DFT-r2SCAN run on L21 Co2MnSi, (111) face finished: surface energy σ = 2.81 J/m²
AMSET (on r2SCAN's bands) run on MgGeAsP (I212121, No. 24), light: 520, lifetime: 1, gap: HSE06, bands: semilocal finished: electron mobility in the cell = 282.4 cm²/Vs, μ_p in the cell = 299.5 cm²/Vs
r2SCAN+U+rVV10 run on FeTe3O7Cl (P21/c, No. 14) finished: mass density = 4.87 g/cm^3, decomposition energy ΔE_d (compound minus competing phases) = 10 meV per atom
GW (G0W0 from r2SCAN) run on K3AlF6 (Fm-3m) finished: calculated energy band gap = 11.44 eV
DFT-r2SCAN run on Ir2Pb3 (R-3c, No. 167) finished: mass density = 13.86 g/cm^3, decomposition energy ΔE_d (compound minus competing phases) = 120 meV per atom, cohesive energy of the solid = 4.42 eV/atom, total DOS at the Fermi energy = 0.57 per eV per atom
DFT-r2SCAN run on Nb2CrB2 (P4/mbm, No. 127) finished: G-modulus = 202 GPa, tensile modulus = 483 GPa
DFT-r2SCAN run on Li4Pt3Si (R32, No. 155), (10-10) face finished: surface energy σ = 1.19 J/m²
DFT-r2SCAN run on NdNiRu (Imma, No. 74) finished: formation enthalpy = -0.24 eV/atom
DFT-r2SCAN run on Li6CuGa2 (R-3m, No. 166), (10-14) face finished: surface energy σ = 0.72 J/m²
HSE06+D3 run on Cd5TeS4 (I-4m2) finished: formation enthalpy = -0.67 eV/atom
diffusion Monte Carlo on cohesion (with LDA's fixed nodes, against r2SCAN) run on Al2CS (R-3m, No. 166) finished: DMC correction to the cohesive energy = 0.01 eV/atom
DD-r2SCANH run on β-P4S5 finished: calculated energy band gap = 3.68 eV
DFT-r2SCAN run on BaSr7MnTi7O24 (R3m, No. 160) finished: G-modulus = 101 GPa, tensile modulus = 250 GPa
r2SCAN+U run on CaMn2SnO6 (R3, No. 146) finished: mass density = 5.21 g/cm^3, decomposition energy ΔE_d (compound minus competing phases) = 58 meV per atom
DFT-HSE06 run on In2TeS2 (R3m, No. 160) finished: calculated direct gap E_g^dir = 1.52 eV
DFT-HSE06 run on Li5TiAs3 (C2/c) finished: calculated direct gap E_g^dir = 1.38 eV, mass density = 3.15 g/cm^3, decomposition energy ΔE_d (compound minus competing phases) = 4 meV per atom